With DFT (PBEsol), we obtain for ZnAg4Ca5 in P4/mmm a wavenumber of the lowest-lying optical phonon at the Brillouin zone centre (negative if imaginary) of 40.57 cm-1.
Calculations on AlZn2Au2 in Cmc21 with PET-OMat-S (machine-learned potential) yield a wavenumber of the lowest-lying optical phonon at the Brillouin zone centre (negative if imaginary) of 31.32 cm-1.
With BEEF-vdW, we obtain for strontium tellurate in P2/c a wavenumber of the lowest-lying optical phonon at the Brillouin zone centre (negative if imaginary) of 54.06 cm-1.
With DFT (PBEsol), we obtain for Sc2In3 in P4/m a wavenumber of the lowest-lying optical phonon at the Brillouin zone centre (negative if imaginary) of 71.11 cm-1.
With rVV10, we obtain for ZrS2I2 in P-1 a wavenumber of the lowest-lying optical phonon at the Brillouin zone centre (negative if imaginary) of 51.85 cm-1.
Calculations on PdIr2Ti3 in P4/mmm with PET-OMat-S (machine-learned potential) yield a wavenumber of the lowest-lying optical phonon at the Brillouin zone centre (negative if imaginary) of 62.71 cm-1.
With PET-OMAD-S (machine-learned potential), we obtain for RuMo8 in I4/mmm a wavenumber of the lowest-lying optical phonon at the Brillouin zone centre (negative if imaginary) of 122.7 cm-1.
Calculations on UMn4P2 in P42/mnm with DFT (LDA) yield a wavenumber of the lowest-lying optical phonon at the Brillouin zone centre (negative if imaginary) of 94.73 cm-1.